crystal & symmetry & case & method & enthalpy of formation [eV per atom] \\
\hline
SrLa3SbSe4 & P4/nmm & - & r2SCAN meta-GGA & -2.1 \\
tantalum monoboride (TaB) & No. 62 & no spin & r2SCAN meta-GGA & -0.9 \\
NaLiCuOF2 & No. 14 & - & r2SCAN meta-GGA & -2.2 \\
PtAu2CrO6 & No. 66 & - & r2SCAN+U & -0.9 \\